First-principles data

We ran r2SCAN on HSE06 geometries on the Ag–vacancy complex (Ag_Zn–V_O) in zinc(II) oxide (charge 0, spin 1/2, about Cs symmetry, nucleus: Ag with 3 O at 2.33 to 2.34 Å, part of the defect and with the most spin) (remark: transition-metal guests' couplings missed their lab check; this charge is never the stable one) and found that its ¹⁰⁷Ag dipolar hyperfine coupling T (A∥ = a_iso + 2T) is -11.4 MHz.
When Ag on Si's site in beta-Si3N4 (P63/m) (charge +1, spin 2, about Cs symmetry, nucleus: Ag with 4 N at 2.02 to 2.05 Å, part of the defect, 2.03 Å from the atom with the most spin) is calculated with hybrid DFT (HSE06) (remark: transition-metal guests' couplings missed their lab check; the ground state is unsure; the orbital term is left out, and may be large), the ¹⁰⁷Ag dipolar hyperfine coupling T (A∥ = a_iso + 2T) is -1.71 MHz.